First-principles data

1. amorphous indium gallium zinc oxide with an atomic ratio of In:Ga:Zn = 4:2:3, In atom (bonded to 5 O; 2.96 Å from the defect) at an O vacancy holding one H (charge +1; as H on metal; the missing O was bonded to 3 In; nearest metals In at 2.1 Å, In at 2.2 Å, In at 2.4 Å, In at 3.1 Å and In at 3.2 Å): LAK on r2SCAN geometries (remark: such values missed their lab check, which had only other elements; a learned potential made the glass; the sign means little, as η is near 1) ¹¹⁵In NQCC (C_Q) -213 MHz